Calculated properties

Compound; Space group; Case; Theory; Remark; Lowest phonon resonance frequency (sharp or broad resonance) in the scattering phase shifts [THz]
rhombohedral ZnInGaO4; R3m; vacancy on the O sublattice, ordered crystal model, uncharged defect, O site in a 3 Ga/1 Zn coordination shell; PBEsol (partly with r2SCAN force constants) + T-matrix; "not checked against measurements; the real, disordered material conducts heat much less well; a lower structure may have been missed; this charge state may not be the stable one"; 3.5
4H-SiC; P63mc; Fe(C) defect, iron shifted off the quasicubic carbon position in the 4H phase, relaxed geometry, net charge +2, 2 unpaired electrons; r2SCAN + T-matrix; "not checked against measurements; the defect's scattering is probably a little low; a charged defect's resonance can depend on the cell's size; leaves out scattering by the defect's spin or reorientation"; 3.9
α-Al2O3; R-3c; vacancy on the O sublattice, defect charge of +2; PBEsol (partly with r2SCAN force constants) + T-matrix; "not checked against measurements; the defect's scattering is probably a little low; a charged defect's resonance can depend on the cell's size; a lower structure may have been missed; this charge state may not be the stable one"; 8.5
AlN; -; As(i) defect, defect charge of -1; HSE06 (partly with r2SCAN force constants) + T-matrix; "not checked against measurements; the defect's scattering is probably a little low; a charged defect's resonance can depend on the cell's size; rough, as a distortion around the defect is nearly unstable"; 2.0